- MgZnSn2O6 (R3): PBEsol harmonic mean of the directional hole effective masses 2.028 m_0, Voigt–Reuss–Hill shear modulus 63.50 GPa, E_VRH 167.7 GPa, c11 289.2 GPa, c12 135.8 GPa, c13 89.64 GPa
- WMoS2Se2 (Pm): r²SCAN+D3(BJ) harmonic mean of the directional hole effective masses 0.777 m_0
- Al8Te4SeS3, 2D form: r²SCAN harmonic mean of the directional hole effective masses 0.225 m_0
- NaPd2O3 (R-3m): SCAN (remark: doubtful: the gap is so narrow that the bands may be inverted) harmonic mean of the directional hole effective masses 1.080 m_0
- NaNbSeS (P-6m2): LDA (remark: doubtful) harmonic mean of the directional hole effective masses 0.658 m_0
- Cs4HfZrIBr11 (Cm): r²SCAN harmonic mean of the directional hole effective masses 1.099 m_0
- GeH (P-3m1), 2D form, 2-layer: MS2 harmonic mean of the directional hole effective masses 0.132 m_0
- Cr2TaNbO8 (Imm2): PBE+rVV10L+U harmonic mean of the directional hole effective masses 1.891 m_0, max. atomic spin moment m_s 2.868 Bohr magnetons
- GaB5Sb2As4 (Cm): PBE harmonic mean of the directional hole effective masses 0.241 m_0, enthalpy of mixing ΔH_mix from the Cm end members GaB5As6 and GaB5Sb6 42.69 meV per atom
- CrSiTe3 (R-3), 2D form, 1 monolayer: LDA harmonic mean of the directional hole effective masses 0.279 m_0, max. atomic spin moment m_s 3.485 Bohr magnetons
- InAl2GaP4 (Cm): GLLB-SC harmonic mean of the directional hole effective masses 0.394 m_0
- CsRbH2 (R-3m): PBE+D4 (remark: doubtful) harmonic mean of the directional hole effective masses 0.721 m_0